First-principles data

We ran DFT (LDA) on Zr15MnSi16 (C2, no. 5) and found that its E_f is -0.92 eV atom⁻¹.
When Nd2(C4H4O4)2(C2O4)·2H2O (P-1, no. 2) is calculated with derived from HSE06, and from the study of self-trapping (r2SCAN+rVV10, with the carrier's self-interaction removed), with any spin-orbit correction (remark: 4f levels left out), the calculated energy gap, corrected for any spin-orbit coupling, minus the depth of the self-trapped hole (STH) state measured from the VBM is 2.36 eV.
We ran DFT (r2SCAN) on the (130) surface of Nd5GaSe4 (I4/m) (remark: on (130), next to Ga and Nd) and found that its activation barrier E_a for N2(ads) dissociation calculated with the r2SCAN functional is 1.43 eV, its r2SCAN N2(g) dissociative chemisorption barrier is 1.04 eV, its r2SCAN final-state (FS) energy of N2 split into neighbouring adsorbates is -0.27 eV and its E_TS for N2 dissociation in r2SCAN is 1.043 eV.
We ran r2SCAN+rVV10 on In3PS3 (100) (Pmn2_1, no. 31) and found that its surface energy γ is 0.64 J/m^2.